Simulation summary

With r2SCAN, we obtain for orthorhombic NdBO$_3$ in #62 (remark: 4f moments left out) a net moment of 0.0 μB per atom.
With r2SCAN, we obtain for rhombohedral GaAl$_3$O$_6$ in #146 a net moment of 0.0 μB per atom.
With r2SCAN, we obtain for MoTe2 in C2/m a net moment of 0.0 μB per atom.
Calculations on Cu3TaTe2Se2 in F-43m with HSE06 yield a net moment of 0.0 μB per atom.
With r2SCAN, we obtain for triclinic TiTa$_5$C$_3$N in #1 a net moment of 0.0 μB per atom.
With r2SCAN, we obtain for 12H-Al$_5$SiO$_2$N$_5$ in #186 a net moment of 0.0 μB per atom.
Calculations on orthorhombic CaPdO$_3$ in #63 with r2SCAN yield a net moment of 0.0 μB per atom.
Calculations on trigonal V$_2$CH in #156 with r2SCAN yield a net moment of 0.0 μB per atom.
Calculations on LiGaS2 in I-42d with r2SCAN+rVV10 yield a net moment of 0.0 μB per atom.
Calculations on hexagonal Ba$_3$Pt$_3$Al$_2$ in #189 with vdW-DF3-opt2 yield a net moment of 0.0 μB per atom.
With optB86b-vdW, we obtain for rhombohedral (SF$_3$)(BF$_4$) in #146 a net moment of 0.0 μB per atom.
Calculations on orthorhombic MgNi$_2$O$_3$ in #71 with r2SCAN+U yield a net moment of 0.0 μB per atom.
With r2SCAN, we obtain for tetragonal La$_2$Rh$_3$CuGe$_4$ in #115 a net moment of 0.0 μB per atom.
With r2SCAN, we obtain for tetragonal CaDyTe$_2$ in #123 (remark: 4f moments left out) a net moment of 0.0 μB per atom.
Calculations on rhombohedral SrS$_2$O$_6$ in #166 with r2SCAN yield a net moment of 0.0 μB per atom.
With r2SCAN, we obtain for Sc3Zr4Tc16Zn in P3m1 a net moment of 0.0 μB per atom.
With r2SCAN, we obtain for NaAgIn2Se4 in R-3m a net moment of 0.0 μB per atom.
Calculations on rhombohedral AlHfTe$_3$ in #148 with HSE06+D3 yield a net moment of 0.0 μB per atom.
Calculations on MgAl2As2Se in Imm2 with r2SCAN+rVV10 yield a net moment of 0.0 μB per atom.
Calculations on BaSr4O5 in C2/m with r2SCAN yield a net moment of 0.0 μB per atom.
With r2SCAN, we obtain for tetragonal TiCuSiTe in #129 a net moment of 0.0 μB per atom.
Calculations on CaZn2Al2Ge2 in P-3m1 with PBEsol yield a net moment of 0.0 μB per atom.
Calculations on orthorhombic AlVO$_4$ in #63 with r2SCAN yield a net moment of 0.0 μB per atom.
Calculations on NbGa2Al in I4/mmm with r2SCAN yield a net moment of 0.0 μB per atom.